DFT results

crystal & symmetry & case & theory & IE (semilocal DFT) [eV] & electron affinity at the semilocal level [eV] & measured \\
\hline
BaHg2ZnS4 & I222 & (010) surface & r2SCAN+rVV10 & 6.64 & 5.22 & - \\
seligmannite PbCuAsS$_3$ (110) & - & - & r2SCAN+rVV10 & 5.11 & 4.09 & - \\
K$_4$In$_2$O$_3$ (110) & No. 12 & - & r2SCAN+rVV10 & 1.94 & 1.07 & - \\
TaCoGe (110) & No. 216 & - & r2SCAN+rVV10 & 5.04 & 3.65 & - \\
Tl$_2$ZnSe$_4$ (110) & No. 1 & - & r2SCAN+rVV10 & 4.99 & 4.14 & - \\
RbKLiP (0001) & No. 164 & - & r2SCAN+rVV10 & 1.50 & 0.58 & - \\
Pb$_3$Cu$_2$Si$_2$S$_8$ (001) & No. 5 & against: CdTe & r2SCAN+rVV10 & 4.57 & 3.21 & - \\
MgGa$_2$S$_4$ (0001) & No. 164 & - & r2SCAN+rVV10 & 5.85 & 4.03 & - \\
PaON (101) & No. 129 & - & r2SCAN+rVV10 & 5.42 & 3.47 & - \\
BN & P63/mmc & (0001) surface & r2SCAN+rVV10 & 5.69 & 1.63 & BN (cubic, F-43m): electron affinity -0.3 eV \\
UHg$_3$Cl$_{12}$ & P$\bar{3}$1m, #162 & (0001) slab & r2SCAN+rVV10 & 7.87 & 6.43 & - \\
CuAuSc$_2$O$_4$ (10$\bar{1}$4) & No. 166 & - & r2SCAN & 4.86 & 2.52 & - \\